Within SevenNet-l3i5 (machine-learned potential), CrN2Ta in P4/mmm, tetragonal (under biaxial strain of +3% in the (001) plane) is found to have an E(ε) − E(0) of 23.57 meV per atom and an avg. in-plane stress (+ = tension) of 11.96 GPa.
Within GFN1-xTB (tight binding), Co2NiSi6 in Immm, orthorhombic (at a pressure of 5 GPa) is found to have an atomic volume of 13.5 Å³ per atom.
Within DFT (LDA), B2CS in R3m, rhombohedral is found to have a me* of 0.35 mₑ.
MgIn2SiO6 in P-6m2 was studied in DFT-PBE, where its ΔHf equals -1.91 eV atom⁻¹.
Within DFT-PBE, O6SnTiZn2 in R3, rhombohedral (fixed Cd2TiSnO6 cell) is found to have a me* of 0.33 mₑ.
Cd2AsCl in P3m1 (-1.2% biaxial strain in the (0001) plane) was studied in PET-OMAD-S+D3(BJ) (machine-learned potential), where its E(ε) − E(0) equals 2.331 meV per atom and its avg. in-plane stress (+ = tension) equals -1.177 GPa.
Within HSEsol, hexagonal Gd2O3 in P-3m1 (remark: doubtful: the k-points may have missed a band edge, or a crossing of bands) is found to have a calculated energy band gap of 5.49 eV. In the lab, Gd2O3 (Ia-3) shows a band gap of 5.3 eV (approximate).
Within DFT-PBE, C2HfSiV2 in P3m1, trigonal (under biaxial strain of -2.4% in the (0001) plane) is found to have a unit cell dimension a of 3.026 Å, a c lattice constant of 8.992 Å, a density of 7.744 g/cm3, a mean NN distance of 2.176 Å, a shortest C–X distance (X in the first shell) of 2.003 Å and a d_max from C to its first coordination shell of 2.197 Å.
NbSi4TiW2 in Pmm2, orthorhombic (uniaxially strained by +2.4% along [100]) was studied in DFT-PBE, where its unit cell dimension a equals 3.089 Å, its length of lattice vector b equals 7.696 Å, its c lattice constant equals 5.180 Å, its density equals 8.371 g/cm3, its mean NN distance equals 2.578 Å and its shortest Si–X distance (X in the first shell) equals 2.550 Å.
LuHgAlC2 in P-4m2 was studied in DFT-PBE, where its atomic volume equals 16.6 Å³ per atom.
B2 AlRh in Pm-3m, cubic was studied in DFT-PBEsol, where its density of states within about 0.2 eV of the Fermi energy equals 0.259 states/eV per atom, its Fermi velocity averaged over the Fermi surface equals 5.243 10⁵ m/s, its arithmetic mean of the Voigt and Reuss shear moduli equals 100.2 GPa, its polycrystalline Young's modulus (Hill) equals 260.0 GPa, its C11 equals 315.1 GPa and its C12 equals 162.0 GPa.
Within DFT-PBE, Ag2CuSn in P3m1, trigonal is found to have an atomic volume of 18.7 Å³ per atom.